DFT results

| formula | system | theory | remark | result |
|---|---|---|---|---|
| a-InGaZnO (In:Ga:Zn = 5:1:3) | O atom (bonded to 2 In and 2 Zn at 1.98 to 2.17 Å) (the lower in coupling of 2 such), defect-free quenched configuration #1 | HSE06 on r²SCAN geometries | such values missed their lab check; a learned potential made the glass | nuclear quadrupole coupling constant C_Q of ¹⁷O -2.76 MHz |
| amorphous InGaZnO₄ generated with a cooling rate of 270 K/ps | O atom (bonded to 1 In, 1 Ga and 2 Zn; 3.48 Å from the defect) at interstitial H (charge +1; as a hydroxyl; nearest metals Zn at 2.3 Å, In at 2.5 Å, Zn at 2.8 Å, In at 2.9 Å and Zn at 3.1 Å) | LAK on r²SCAN geometries | such values missed their lab check; a learned potential made the glass | nuclear quadrupole coupling constant C_Q of ¹⁷O -1.95 MHz |
| amorphous In-Ga-Zn oxide (In:Ga:Zn = 3:1:2) | O atom (bonded to 1 In, 2 Ga and 1 Zn at 1.90 to 2.11 Å), defect-free, quenched sample 2 | r²SCAN with semicore states | such values missed their lab check; a learned potential made the glass | nuclear quadrupole coupling constant C_Q of ¹⁷O 3.20 MHz |
| a-InGaZnO (In:Ga:Zn = 4:2:3) | O atom (bonded to 2 Ga and 1 Zn; to 1 In, 2 Ga and 1 Zn without the defect; 3.20 Å from the defect) at an O vacancy (charge 0; the missing O was bonded to 3 In and 1 Zn; nearest metals Zn at 1.8 Å, In at 2.1 Å, In at 2.6 Å, In at 2.7 Å and Ga at 3.1 Å) | DFT (r2SCAN) | such values missed their lab check; a learned potential made the glass | nuclear quadrupole coupling constant C_Q of ¹⁷O -2.39 MHz; electric field gradient asymmetry parameter 0.48 |
| a-GaZnO (Ga:Zn = 1:1) | O atom (bonded to 3 Ga at 1.89 to 2.03 Å), defect-free quenched configuration #1 | r²SCAN with semicore states | such values missed their lab check; a learned potential made the glass | nuclear quadrupole coupling constant C_Q of ¹⁷O 6.12 MHz |
| a-InGaZnO (In:Ga:Zn = 1:3:6) | O atom (bonded to 1 In, 1 Ga and 2 Zn; 3.28 Å from the defect) at an O vacancy (charge +2; the missing O was bonded to 1 In and 3 Zn; nearest metals Zn at 2.2 Å, In at 2.4 Å, Zn at 2.8 Å, Ga at 3.0 Å and Zn at 3.0 Å) | HSE06 on r²SCAN geometries | such values missed their lab check; a learned potential made the glass | nuclear quadrupole coupling constant C_Q of ¹⁷O 1.73 MHz |
| amorphous form of Ga₂O₃ | O atom (bonded to 3 Ga at 1.85 to 1.92 Å) (the higher in coupling of 2 such), defect-free quenched configuration #4 | HSE06 on r²SCAN geometries | such values missed their lab check; a learned potential made the glass | nuclear quadrupole coupling constant C_Q of ¹⁷O 6.54 MHz |
| amorphous In-Zn oxide (In:Zn = 1:1) | O atom (bonded to 4 In at 2.09 to 2.26 Å), defect-free, quenched sample 4 | DFT (r2SCAN) | such values missed their lab check; a learned potential made the glass | nuclear quadrupole coupling constant C_Q of ¹⁷O -3.15 MHz; electric field gradient asymmetry parameter 0.38 |